{"compound": "Ag2PO4", "space_group": "#70", "method": "HSEsol", "computed band gap [eV]": 0.00}
{"compound": "GaAl5As4Sb2", "space_group": "#156", "system": "neutral Sb on the As site (site 3 of 4), 48 atoms per supercell", "method": "r2SCAN+rVV10", "computed widest gap near the Fermi level [eV]": 0.256, "computed gap between filled and empty levels [eV]": 0.256}
{"compound": "AgGa2AsSe2(100) surface", "space_group": "#119", "system": "film 6.0 angstroms in thickness", "method": "r2SCAN+D4", "remark": "doubtful", "work function [eV]": 4.68}
{"compound": "Tl2HgBr4(001) surface", "space_group": "#12", "system": "film 22.2 angstroms in thickness", "method": "r2SCAN meta-GGA", "surface energy [J/m²]": 0.07}
{"compound": "monazite-type lanthanum vanadate", "system": "Ti at the vanadium position, 1 of 4 replaced", "method": "r2SCAN meta-GGA", "net spin moment of the cell [μB]": 1, "largest spin moment on one atom [μB]": 0.622}
{"compound": "ScInGaN3", "space_group": "#12", "method": "r2SCAN meta-GGA", "lattice constant a [Å]": 16.39, "lattice constant b [Å]": 3.182, "lattice constant c [Å]": 5.420}
{"compound": "MgNiIn5", "space_group": "#123", "system": "neutral In vacancy (11-fold site), 28 atoms per supercell", "method": "vdW-DF3-opt2", "density of states within about 0.4 eV of the Fermi level [states/eV per atom]": 0.459}
{"compound": "Rb5ClI4", "space_group": "Immm", "system": "(100) surface, 10.0 Å film", "method": "WC", "electron affinity [eV]": 1.23}
{"compound": "silicon monotelluride (SiTe)", "space_group": "#36", "method": "DFT-LDA", "shear modulus (Hill average) [GPa]": 20.71, "Young's modulus (Hill average) [GPa]": 51.28, "Poisson's ratio (Hill average)": 0.238}
{"compound": "LuAgTe2", "space_group": "P-421m", "system": "(100) surface, 13.7 Å film", "method": "SCAN+rVV10", "computed band gap [eV]": 1.11}
{"compound": "Ni4S(001) surface", "space_group": "#114", "system": "film 10.0 angstroms in thickness", "method": "MS1", "remark": "doubtful: it includes the strain energy of another functional's geometry", "surface energy [J/m²]": 1.83}
{"compound": "Ir3Cu2", "space_group": "R-3m", "system": "(10-11) surface, 4.6 Å film", "method": "BLYP", "remark": "doubtful: it includes the strain energy of another functional's geometry", "surface energy [J/m²]": 2.00}